Computed values

## Zn2SSe (P3m1), biaxially strained by +2% in the (0001) plane
GGA-PBEsol results
direction-averaged hole mass m_h (harmonic mean): 0.325 mₑ
E_strain: 6.774 meV/atom
avg. in-plane stress (+ = tension): 2.673 GPa

## WMoO6 (Amm2), at 4.5 GPa
GLLB-SC results
remark: doubtful
direction-averaged hole mass m_h (harmonic mean): 1.970 mₑ

## Sc3InGa2N6 (C2), on the lattice of Sc3InAl2N6
r2SCAN meta-GGA results
direction-averaged hole mass m_h (harmonic mean): 0.560 mₑ

## PAsO4 (Pnma), -2.4% biaxial strain in the (001) plane, other dimensions held
r2SCAN+rVV10 results
direction-averaged hole mass m_h (harmonic mean): 2.203 mₑ
E_strain: 7.800 meV/atom
avg. in-plane stress (+ = tension): -4.467 GPa

## Sc2TaNbO8 (I-4), (001) biaxial strain, ε_∥ = -3%, ε_⊥ = 0
r2SCAN+D3(BJ)-ATM results
direction-averaged hole mass m_h (harmonic mean): 1.573 mₑ

## Cd6S2SeTe3 (Cm)
DFT-LDA results
direction-averaged hole mass m_h (harmonic mean): 0.152 mₑ

## Zn2HfSnO6 (R3), at 4 GPa
r2SCAN meta-GGA results
remark: doubtful
direction-averaged hole mass m_h (harmonic mean): 4.142 mₑ

## Zn4WO7 (F-43m)
GGA-PBE results
direction-averaged hole mass m_h (harmonic mean): 1.984 mₑ